We ran PBEsol on Bi substituting for Si in SiGe3 in P-4m2 (1 in 8) (remark: doubtful) and found that its substitution energy is 1.2 eV.
We ran PET-OMat-S (machine-learned potential) on a Sn-for-Si substitution in AsNiSi in F-43m (1 out of 8) and found that its substitution energy is 0.3 eV.
When an Al-for-Ge substitution (site 2 of 2) in Ge2HfO8Zr in I-4 (1 out of 4) is calculated with PBEsol, the substitution energy is -1.1 eV.
We ran PBE+rVV10L on a Bi-for-Mo substitution in MoSe4W in P-1 (1 out of 4) (remark: doubtful: it includes the strain energy of another functional's geometry) and found that its substitution energy is 5.2 eV.